Calculated properties

K2CuAuS4 in Amm2 was studied in DFT (r2SCAN), where its formation energy equals -0.67 eV atom⁻¹. InSiTe3 in R-3 was studied in r²SCAN+rVV10, where its formation energy equals -0.30 eV atom⁻¹. Within HSEsol, MgSeO4 in Imma, #74 is found to have a formation energy of -1.47 eV atom⁻¹. In experiments on MgSeO4 (phase not stated), the formation enthalpy is -968.04 kJ/mol (298 K). Within hybrid DFT (HSE06), ZnB2O4 in I-4, #82 is found to have a formation energy of -2.24 eV atom⁻¹.